Computed values

Y3Cu2Au (P4/mmm, no. 123) / r2SCAN meta-GGA / λ_dip (reflectance): 430 nm / reflectivity at the dip: 29 %
KSr3Cu4Cl12 (R32) / r²SCAN+U+rVV10 / DOS at EF: 0.65 per eV per atom